Simulation summary

| compound | case | functional | remark | result |
|---|---|---|---|---|
| clean 2×1-reconstructed Si(001) surface | band of the antisymmetric deformation of CH3 bonded to Si (2 modes per cell) at the reacting site after the step SiH3CH3(g) → SiH2CH3* + H* (at neighbouring atoms of two dimers in one row (bare Ge and bare Ge)), cell covering 2.4 square nanometres | r2SCAN+rVV10 | the product may have lower forms | intensity-weighted harmonic frequency ΣI_iω_i/ΣI_i 1434 cm^-1; harmonic wavenumber with deuterium substituted for hydrogen 1035 cm^-1 |
| α-cristobalite SiO2(101) surface with 4.9 single silanol groups per nm² | band of the Si-O stretch of OH bonded to Si (mixed with the bend of OH bonded to Si; motion of the slab's own bonds; the lower in wavenumber of 2 such; one mode per cell) at the reacting site after the step Hf-O-H* + ZrCl4 → Hf-O-ZrCl3* + HCl (earlier: HfCl4 binds at O-H and loses Cl as HCl, then H2O replaces the grafted group's Cl with OH, releasing HCl (three times)), cell covering 1.6 square nanometres | DFT-PBEsol | such values missed their lab check in r2SCAN+rVV10; the product may have lower forms | harmonic vibrational frequency 906 cm^-1 |